First-principles data

La₆CoZn₂ [P-62m, no. 189]
functional: r2SCAN
unsigned quadrupole coupling constant (QCC) of Zn: 10.8 MHz
highest Zn NQR frequency: 3.24 MHz

BaEuI₄ [C2/c, no. 15]
functional: r2SCAN+rVV10
unsigned quadrupole coupling constant (QCC) of Eu: 104 MHz
highest Eu NQR frequency: 30.6 MHz

MnVF₅ [Immm, no. 71]
functional: r2SCAN+U
unsigned quadrupole coupling constant (QCC) of V: 12.8 MHz
highest V NQR frequency: 2.75 MHz

Rb₃SrZn₂F₉ [P-3m1, no. 164]
functional: r2SCAN
unsigned quadrupole coupling constant (QCC) of Zn: 1.11 MHz
highest Zn NQR frequency: 0.334 MHz

RbLiNp₂Se₄ [Cmcm, no. 63]
functional: r2SCAN+rVV10
unsigned quadrupole coupling constant (QCC) of Li: 0.056 MHz
highest Li NQR frequency: 0.028 MHz

CsRbAu₂ [Amm2, no. 38]
functional: r2SCAN
unsigned quadrupole coupling constant (QCC) of Rb: 7.66 MHz
highest Rb NQR frequency: 3.83 MHz

ZnTa₂O₆ [Imm2, no. 44]
functional: r2SCAN
unsigned quadrupole coupling constant (QCC) of Ta: 807 MHz
highest Ta NQR frequency: 163 MHz

K₆AmO₆ [R-3, no. 148]
functional: r2SCAN
unsigned quadrupole coupling constant (QCC) of O: 3.60 MHz
highest O NQR frequency: 1.06 MHz

Sc₂ZrNiCu₂In₃ [Amm2, no. 38]
functional: r2SCAN
unsigned quadrupole coupling constant (QCC) of Zr: 9.06 MHz
highest Zr NQR frequency: 2.63 MHz
electric field gradient Vzz at Ni: 2.69 ×10²¹ V/m²
EFG asymmetry parameter η at the Ni site: 0.23
unsigned quadrupole coupling constant (QCC) of Ni: 10.6 MHz
highest Ni NQR frequency: 5.32 MHz

CsLiUS₃ [Cmcm, no. 63]
functional: r2SCAN+rVV10
unsigned quadrupole coupling constant (QCC) of Li: 0.059 MHz
highest Li NQR frequency: 0.032 MHz

MgCu₄Ge₂ [R-3m, no. 166]
functional: r2SCAN
unsigned quadrupole coupling constant (QCC) of Ge: 7.25 MHz
highest Ge NQR frequency: 1.21 MHz

CuScSe₂ [C2/m, no. 12]
functional: r2SCAN
unsigned quadrupole coupling constant (QCC) of Sc: 1.68 MHz
highest Sc NQR frequency: 0.357 MHz

Ti₂MoSi [P4/mmm, no. 123]
functional: r2SCAN
unsigned quadrupole coupling constant (QCC) of Mo: 2.60 MHz
highest Mo NQR frequency: 0.780 MHz
electric field gradient Vzz at Si: 0.81 ×10²¹ V/m²
EFG asymmetry parameter η at the Si site: 0.00

Zr₅GeBi₃ [P6₃/mcm, no. 193]
functional: r2SCAN
unsigned quadrupole coupling constant (QCC) of Bi: 164 MHz
highest Bi NQR frequency: 25.5 MHz

BaCoCm2S5 [I4/mcm]
functional: r2SCAN
unsigned quadrupole coupling constant (QCC) of Co: 44.0 MHz
highest Co NQR frequency: 9.44 MHz

Zr5Co2Ni [I4/mcm]
functional: r2SCAN
unsigned quadrupole coupling constant (QCC) of Ni: 2.39 MHz
highest Ni NQR frequency: 1.19 MHz